Computed values

detailed balance with unit sticking on rev-vdW-DF2 predicts that CH2NH adsorbed on Si-terminated Mo5Si3(110) (remark: this method missed its lab check on binding energies) has a common logarithm of the desorption rate coefficient k_des in s⁻¹ at 200 °C of -5.0, a common logarithm of the desorption rate coefficient k_des in s⁻¹ at 300 °C of -1.0 and a common logarithm of the desorption rate coefficient k_des in s⁻¹ at 400 °C of 1.8.
r²SCAN + T-matrix and Boltzmann transport gives the Te_C defect in 4H-CSi (4H structure, k site of the C sublattice, defect charge +2, 1e20 defects per cm³, phonon-carrier scattering excluded, isotropic average) (remark: this method missed its lab check on dopants that give free carriers) a lattice thermal conductivity κL at 300 K in the mass-only approximation for defect scattering of 152 W/(m·K).
scalar-relativistic ωB97M-V predicts that an isolated B⁰–In⁰ atom pair (lowest-energy electronic solution found, classical scattering integral over the repulsive part of the pair potential, energy as ECM) (remark: not checked against measurements) has a MTCS at 100 eV of 2.56 Å², a MTCS at 300 eV of 1.44 Å², a MTCS at 1000 eV of 0.672 Å² and a MTCS at 3000 eV of 0.285 Å².
scalar-relativistic MP2 predicts that an isolated pair of neutral Pd and Hg atoms (lowest electronic state found, head-on collision, by centre-of-mass energy) (remark: not checked against measurements) has a r_min(E = 1 eV) of 2.084 Å, a r_min(E = 3 eV) of 1.961 Å, a r_min(E = 10 eV) of 1.761 Å, a r_min(E = 30 eV) of 1.533 Å, a r_min(E = 100 eV) of 1.257 Å and a r_min(E = 300 eV) of 0.999 Å.
transition-state theory on HSE06-D3(BJ)//r²SCAN+rVV10 predicts that the reaction MoOF5* + H2 → MoHF5(OH)* on amorphous Al2O3 with 7.2 OH per nm², carrying the product of MoF6 → MoF5* + F* (with one of the surface's O pulled off it and onto the Mo in the product's settled form, so that the unit has no bond to the surface) (at a gas pressure of 10 Pa, in a 1.11 nm² simulation cell) (remark: not checked against measurements; one patch of a glass that a learned potential made; the precursor's own reaction is doubtful; the product can fall back, so it assumes a further step that takes 1 s; the slab has a lower form; with estimated vibrations) has a log10(net TOF / s⁻¹) at 150 °C, without competing reactions of -26.9, a log10(net TOF / s⁻¹) at 250 °C, without competing reactions of -24.0, a log10(net TOF / s⁻¹) at 350 °C, without competing reactions of -22.1 and a log10(net TOF / s⁻¹) at 450 °C, without competing reactions of -20.6.
scalar-relativistic Hartree-Fock gives an isolated Ge⁰–Ir⁰ atom pair (lowest-energy electronic solution found, classical scattering integral over the repulsive part of the pair potential, energy as ECM) (remark: not checked against measurements) a MTCS at 100 eV of 4.68 Å², a MTCS at 300 eV of 3.03 Å², a MTCS at 1000 eV of 1.71 Å² and a MTCS at 3000 eV of 0.960 Å².
ωB97M-V/SMD//B3LYP-D4 gives the aqueous reaction H2O2 + H16Si10 (SMILES [SiH2]1[SiH]2[SiH2][SiH]3[SiH2][SiH]1[SiH2][SiH]([SiH2]2)[SiH2]3) → H2O + H16OSi10 (SMILES O[Si]12[SiH2][SiH]3[SiH2][SiH]([SiH2][SiH]([SiH2]3)[SiH2]1)[SiH2]2) (1 mol dm⁻³ in pure water, undissociated forms, no explicit solvent) (remark: checked against only a few measurements) a free-energy change ΔG from reactants to products at 25 °C of -394.9 kJ mol⁻¹ and an electronic energy difference ΔEel (products minus reactants) of -412.1 kJ mol⁻¹.
RPBE//r²SCAN+rVV10 predicts that the reaction Ga (second layer) + Si (top layer) → Ga (top layer) + Si (second layer) (direct exchange between the top two layers; the two bonded atoms swap places directly, with no adatom or vacancy to help) on clean Si(001)-2×1, strained by +3.0% in its plane (2.51 nm² cell) (remark: not checked against measurements; a bare dimer is flat rather than buckled in some state; a structure isn't fully relaxed; its electronic state is in doubt; on this stretched face a flat dimer may be lower; other bonds change too) has an activation energy of 1.33 eV and a reverse reaction barrier of 1.86 eV.
rev-vdW-DF2 on r²SCAN+rVV10 geometries predicts that one Ru atom on free-standing monolayer h-BN with a single N vacancy (remark: the same calculation in r2SCAN+rVV10 missed its lab check) has a binding energy at the most stable site, relative to the free atom (positive = bound) of 6.46 eV, a relative energy of the permeation transition state (reference: isolated atom) of -2.56 eV, a most favourable site energy, adatom on the perfect sheet taken as zero of -5.31 eV and an energy at the top of the pass-through path measured from the adatom state on the pristine monolayer of -1.41 eV.
r²SCAN+rVV10 gives polar orthorhombic (Pca21) Hf0.5Zr0.5O2 with La on 6.25% of the cation sites, Ge on 3.12% of the cation sites and compensating vacancies on 1.56% of the O sites (stress-free, one quasi-random Zr15Hf14La2GeO63 cell, single domain, axis 1 the long one and 3 along the polarization as counted from fluorite) (remark: not checked against measurements) an elastic modulus C11 of 328 GPa, an elastic modulus C22 of 369 GPa, an elastic modulus C33 of 368 GPa, an elastic modulus C23 of 130 GPa, an elastic modulus C13 of 114 GPa and an elastic modulus C12 of 135 GPa.
rev-vdW-DF2 with HSE06 band edges gives the Ca_Si defect in sinoite (N2OSi2) (Δμi = 0 for all elements, relative to the elemental phases) (remark: not converged with the cell's size; not checked against measurements) a midgap formation energy of 3.06 eV and a most stable charge state with the Fermi level at midgap of -2 e.
r2SCAN gives a Ge dangling bond back-bonded to three Ge atoms near the HfO2/Ge(001) interface (0.4 Å deep in Ge, interface 1, top HfO2/Ge(001) interface) (remark: one site in one model; one charge is only metastable; the same calculation in HSE06 failed its lab check on Si and SiC) an energy of the 0/-1 charge transition level above the valence-band maximum of germanium of -0.08 eV.